Calculated properties

- Ga3La10Te3 (P-62m, no. 189): r²SCAN states at Fermi level with spin-orbit coupling 0.86 per eV per atom
- Ga2Co4Y3 (C2/m, no. 12): r²SCAN states at the Fermi level 0.54 per eV per atom
- Pd2La2AsP (P-6m2, no. 187): r²SCAN field gradient Vzz (La) -0.85 ×10²¹ V/m², field gradient's asymmetry (La) 0.00, quadrupole coupling size (La) 4.25 MHz, highest NQR line (La) 0.910 MHz, field gradient Vzz (As) -7.18 ×10²¹ V/m², field gradient's asymmetry (As) 0.00
- Nb3WS8 (R3m): r2SCAN+rVV10 states at the Fermi level 0.42 per eV per atom
- NaLiSn2Br6 (R3): r2SCAN+rVV10 field gradient Vzz (Na) 0.179 ×10²¹ V/m², field gradient's asymmetry (Na) 0.00, quadrupole coupling size (Na) 0.450 MHz, highest NQR line (Na) 0.225 MHz, field gradient Vzz (Li) 0.021 ×10²¹ V/m², field gradient's asymmetry (Li) 0.00
- ZnRh9Cr2 (P4/mmm, no. 123): r²SCAN quadrupole coupling size (Zn) 2.26 MHz, highest NQR line (Zn) 0.678 MHz
- Ta2Sb5S12 (C2/m, no. 12): r2SCAN+rVV10 field gradient Vzz (Ta) -12.4 ×10²¹ V/m², field gradient's asymmetry (Ta) 0.84, quadrupole coupling size (Ta) 950 MHz, highest NQR line (Ta) 188 MHz
- CoMn2O6 (C2/m): r2SCAN+U+rVV10 bulk modulus 79 GPa
- Tl2Rb2S3 (C2/m, no. 12): r2SCAN+rVV10 distance to the next valence band 1.02 eV
- NbTi5C5 (C2/m, no. 12): r²SCAN elastic constant (C44) 149 GPa, elastic constant (C55) 169 GPa, elastic constant (C66) 153 GPa, elastic constant (C15) -8.7 GPa, elastic constant (C25) 2.3 GPa, elastic constant (C35) 7.1 GPa
- AlVPd2 (P4/mmm, no. 123): r²SCAN interband ε2 (3 eV) 12, interband ε2 (5 eV) 6.8
- AgNa3Cl4 (I4/mmm, no. 139): r²SCAN electron density of states mass 0.43 m_e, effective density of conduction states at 300 K 7e+18 per cm³, distance to the next conduction band 2.58 eV, hole mass 0.79 m_e, hole density of states mass 2.5 m_e, effective density of valence states at 300 K 9.9e+19 per cm³
- La4CuGa12 (Im-3m): r²SCAN (remark: metallic, and in good metals electrons carry most of the heat) bulk over shear modulus 1.64, longitudinal sound speed 4.34 km/s, transverse sound speed 2.52 km/s, mean sound speed 2.80 km/s, Debye temperature 303 K, minimum lattice thermal conductivity 0.69 W/(m K)
- GdCr3(BO3)4 (R32): r2SCAN+U shear modulus 73.9 GPa, Young's modulus 196 GPa, Poisson ratio 0.33, density 4.66 g/cm³, hydrostatic bulk modulus 183 GPa, universal anisotropy index 1.9
- Ta2MgN3 (P63/mcm, no. 193): r²SCAN electrons per atom (filled shells, Ta 5d) 3.2, band centre from the Fermi level (filled shells, Ta 5d) -4.81 eV, electrons per atom (filled shells, N 2p) 4.3, band centre from the Fermi level (filled shells, N 2p) -5.82 eV
- AlMgSm3S7 (P63, no. 173): r2SCAN shifted to the HSE06 gap refractive index at 589 nm (across c) 2.56, refractive index at 589 nm (along c) 2.55
- PaHTeBr (R3m, no. 160): r2SCAN+rVV10 resistivity times mean free path along worst axis 266 ×10⁻¹⁶ Ω m², spin polarisation of current 100 %
- VTl2Cl6 (I4/mmm, no. 139): r2SCAN+U+rVV10 site moments (V) 0.98 μB
- Al3Bi5Cl12 (R-3c, no. 167): r2SCAN+rVV10 formation energy -1.3 eV/atom
- C14H10O2 (P-1, no. 2): r2SCAN+rVV10 density 1.45 g/cm³
- TlCsGeF6 (P312, no. 149): r²SCAN electron density of states mass 1.2 m_e, effective density of conduction states at 300 K 3.3e+19 per cm³, distance to the next conduction band 1.89 eV, hole mass 6.3 m_e, hole density of states mass 10 m_e, effective density of valence states at 300 K 8.3e+20 per cm³
- Zn22Ir3 (C2/m, no. 12): r²SCAN plasma frequency 4.10 eV, rms Fermi velocity 5.83 ×10⁵ m/s, resistivity times mean free path 18.3 ×10⁻¹⁶ Ω m², lowest plasma frequency 3.81 eV, highest plasma frequency 4.25 eV, resistivity times mean free path along best axis 17.3 ×10⁻¹⁶ Ω m²
- Hg3PdCs (Pm-3m, no. 221): r²SCAN plasma frequency 4.70 eV, rms Fermi velocity 8.63 ×10⁵ m/s, resistivity times mean free path 20.9 ×10⁻¹⁶ Ω m²
- IrCuTeO6 (P-31c, no. 163): r²SCAN nearest neighbours (Te–O) 1.96 Å, nearest neighbours (Ir–O) 1.99 Å, nearest neighbours (Cu–O) 2.13 Å